the reaction SiH4* → SiH3* + H* on Ni-terminated δ-Ni2Si(100) (axes b < a < c) precovered with 5.7 CO per nm² (1.05 nm² cell) was studied in rev-vdW-DF2 (remark: this method missed its lab check on clean surfaces' barriers; the layer rearranges into a higher form than its reference, and a lower one may exist; no saddle was found on the path), where its highest energy on the proposed pathway, referenced to products adsorbed on separate slabs equals 0.02 eV, its highest energy on the proposed pathway, relative to the vapor-phase reactant equals -1.27 eV and its ΔE_max of the proposed path (covered − clean surface, gas-phase reference) equals 0.33 eV.

Within HSE06 on r2SCAN geometries, an O atom (bonded to 3 Ga; 3.11 Å from the defect) at an O vacancy (charge 0; the missing O was bonded to 3 Ga; nearest metals Ga at 1.5 Å, Ga at 1.5 Å, Ga at 2.4 Å, Ga at 3.0 Å and Ga at 3.0 Å) in a-InGaO (In:Ga = 1:2) (remark: such values missed their lab check; a learned potential made the glass) is found to have a ¹⁷O NMR quadrupolar coupling parameter C_Q of 6.76 MHz.

The recoil ejection of HfF from the surface of reconstructed F-terminated a-HfO₂ surface (26.12 eV recoil along the outward surface normal applied to HfF as a unit, bridging ligands included, 4 Hf-O, 2 Hf-F and 1 F-Hf surface bonds, Hf 3.49 Å beneath the topmost atom, 1.19 nm² supercell, T = 0 K, single MD trajectory, fragment taken as the kicked atoms with any ligands carried along, less any that detached) was studied in r2SCAN molecular dynamics (remark: a learned potential made the glass), where its out-of-plane kinetic energy of the departing fragment at 231.98 fs equals 3.64 eV, its out-of-plane kinetic energy of the departing fragment at 260.64 fs equals 2.43 eV and its out-of-plane kinetic energy of the departing fragment at 292.29 fs equals 2.30 eV.

A C atom (in C4H10O2Sb; bonded to 2 H, O and C; one of 2 alike) of the adsorbed product of the step N-H* + Sb(OEt)3 → N-Sb(OEt)2* + EtOH on β-Si₃N₄ (0001) facet functionalized with NH₂ at 6.0/nm² and NH at 6.0/nm² (0.67 nm⁻² coverage) was studied in PBEsol ΔSCF on r2SCAN+rVV10 geometries (remark: its lab check passed, but had no case like this; the product may have lower forms; less sure, as electrons probably drifted into a level that the hole pulls down), where its EB(C 1s) (adsorbate-free surface E_vac = 0, calibrated to one experimental line) equals 290.04 eV.

A Zn atom (bonded to 5 O; 4.00 Å from the defect) at interstitial H (charge -1; as H on metal; nearest metals Zn at 1.6 Å, Zn at 1.7 Å, Ga at 2.5 Å, Zn at 2.9 Å and Zn at 2.9 Å) in a-GaZnO (Ga:Zn = 1:2) was studied in LAK on r2SCAN geometries (remark: such values missed their lab check; a learned potential made the glass; usually not the lowest form at this charge; includes a lasting rearrangement of the glass; the sign means little, as η is near 1), where its ⁶⁷Zn NMR quadrupolar coupling parameter C_Q equals 31.1 MHz.

Within RPBE on r2SCAN geometries, a Fe substitutional on Mo (FeMo) in molybdenum disilicide (I4/mmm, tetragonal) (chemical potentials bounded by the elemental phases or spontaneous vacancy formation, competing compounds not considered) (remark: not checked against measurements; may not be converged with the cell's size) is found to have a solution energy of Fe under Mo-rich conditions, relative to bulk Fe of 1.35 eV and a solution energy of Fe under Si-rich conditions, relative to bulk Fe of -0.03 eV.

A Fe substitutional on Ti (FeTi) in anatase titanium dioxide (μ_tot(q = +1) = 3 μB, μ_tot(q = 0) = 4 μB) was studied in HISS (remark: the same atoms are lower as another defect; such values missed their lab check), where its reorganization energy in charge state +1, from the optimized geometry of charge state 0 equals 0.98 eV, its Huang–Rhys factor in charge state +1, starting from the geometry of charge state 0 equals 16, its effective harmonic phonon energy of the q = +1 potential energy curve in the +1/0 configuration coordinate diagram equals 55 meV, its reorganization energy in charge state 0, from the optimized geometry of charge state +1 equals 1.21 eV, its Huang–Rhys factor in charge state 0, starting from the geometry of charge state +1 equals 18 and its effective harmonic phonon energy of the q = 0 potential energy curve in the +1/0 configuration coordinate diagram equals 61 meV.

Within HSE06 on r2SCAN geometries, an O atom (bonded to 2 In and 2 Zn; 3.48 Å from the defect) at interstitial H (charge -1; as a hydroxyl; nearest metals Zn at 2.4 Å, Zn at 2.4 Å, Zn at 2.4 Å, Ga at 2.6 Å and In at 2.7 Å) in amorphous InGaZnO_x (In/Ga/Zn molar ratio 5/1/6) (remark: such values missed their lab check; a learned potential made the glass; it may ionize in a larger cell; metals trap two of the electrons, and in HSE06 such forms are almost never as stable as charge +1; includes a lasting rearrangement of the glass; the sign means little, as η is near 1) is found to have a ¹⁷O NMR quadrupolar coupling parameter C_Q of 0.84 MHz.

Nb migration by the vacancy mechanism in Zr (P63/mmc) (on Zr's site, paired with a vacancy of Zr) was studied in optB86b-vdW on r2SCAN geometries (remark: not checked against measurements), where its migration energy in the (001) plane equals 0.61 eV, its upper bound on the barrier to 3D long-range migration, Em equals 0.76 eV, its E_saddle,max (solute hops) − E_min (solute–vacancy pair) equals 0.61 eV and its solute–vacancy binding energy (positive = attractive) equals 0.07 eV.

the protolytic elimination of HCl from RuCl₂(CO)₃ + HI to form RuClI(CO)₃ in the gas phase was studied in transition-state theory with Eckart tunneling on CCSD(T)//ωB97X-D3(BJ) (remark: the same calculation in ωB97M-V missed its lab check on rates; in ωB97M-V at 300 °C it's limited by collisions, so only an upper bound; overstated, as the saddle lies below the reactants; its basis overbinds saddles with such heavy atoms, so the barrier is probably too low), where its base-10 logarithm of the limiting high-pressure rate constant k∞ in cm³ molecule⁻¹ s⁻¹ at 100 °C equals -9.6, its base-10 logarithm of the limiting high-pressure rate constant k∞ in cm³ molecule⁻¹ s⁻¹ at 200 °C equals -9.6, its base-10 logarithm of the limiting high-pressure rate constant k∞ in cm³ molecule⁻¹ s⁻¹ at 300 °C equals -9.5 and its base-10 logarithm of the limiting high-pressure rate constant k∞ in cm³ molecule⁻¹ s⁻¹ at 400 °C equals -9.5.

a 6-atom Sn cluster on bare Ge(100), with buckled dimers (p(2×2)) (unreacted with the surface) was studied in HSE06+D3(BJ)//r2SCAN+rVV10 (remark: the same calculation in r2SCAN+rVV10 missed its lab check; may include a change of the surface itself; a larger cell may hold a lower, longer shape; rests on an intact structure that is metastable against reacting with the surface; the flat form isn't level), where its energy of the non-flat (heaped or upright) geometry referenced to the flat-lying geometry equals 0.37 eV.

Within r²SCAN, the vacancy-Ca pair (VGa–CaGa) in wurtzite gallium nitride (P6₃mc, hexagonal) (μ_tot(q = +2) = 2 μB, μ_tot(q = +1) = 1 μB) (remark: the same atoms are lower as another defect; one charge would lose its carrier to a band) is found to have a total mass-weighted distortion ΔQ (+2/+1) of 1.88 amu^½ Å and a maximum atomic displacement between charge states +2 and +1 of 0.19 angstrom.